Computed values

formula, symmetry, system, theory, ΔE_f [eV atom⁻¹]
La2Pd2Ga4SiGe, Pmm2, 1 + 1 superlattice, SevenNet-0 (machine-learned potential), -0.72
Ti3Pt, Pm-3n, -, PBEsol, -0.66
Zr3CuAuIn, P4/mmm, 1 + 1 superlattice, BEEF-vdW, -0.27
Pd2B, I4/mcm, -, HSE06, -0.18